{"formula": "surface-hydroxylated m-HfO2(-111) (2.3 OH_t and 2.3 OH_br per nm²)", "case": "C atom (in C5CrO5; bonded to O and Cr; C-O 1.15 Å, C-Cr 1.84 Å) of the adsorbed product of the step Cr(CO)6 → Cr(CO)5* + CO, θ = 0.76 nm⁻²", "xc": "r²SCAN ΔSCF on r²SCAN+rVV10 geometries", "remark": "not checked against measurements; the product may have lower forms; less sure, as electrons probably drifted into a level that the hole pulls down", "BE(C 1s) − BE(C 1s of C bonded to O and Cr in gaseous Cr(CO)6) [eV]": -1.76, "final-state (screening) part of the C 1s shift relative to C bonded to O and Cr in gaseous Cr(CO)6 [eV]": -1.03}